Simulation summary

formula, space group, system, functional, computed band gap [eV], measured
trigonal W2Ru7Pt, P3m1, -, DFT (PBEsol), 0.00, -
tetragonal Ga4P3As, I-42m, constrained to the Ga4P3Sb lattice, HSE06 hybrid DFT, 1.92, "GaP0.75As0.25 (alloy, F-43m): band gap = 2.12 eV (300 K, indirect, single-crystal epitaxial film, optical measurement)"
CsCl-type rhodium aluminide, -, -, r2SCAN meta-GGA, 0.00, -
orthorhombic Zn2Cd2S2SeTe, Aem2, -, DFT-LDA, 0.48, -